Calculated properties

Formula & Case & Method & Remark & Isotropic ¹⁷⁷Hf hyperfine coupling a [MHz] & Axial ¹⁷⁷Hf hyperfine coupling b (A∥ = a + 2b) [MHz] \\
\hline
monoclinic HfO2 & (In_Hf + Cu_i) complex, charge +1, spin 1/2, about C1 symmetry, nucleus: Hf with 7 O at 2.04 to 2.25 Å, 3.78 Å from the atom with the most spin & DD-PBE0 on HSE06 geometries & hardly checked against measurements for such a metal; the isotropic part lacks core polarization & 3.07 & 0.75 \\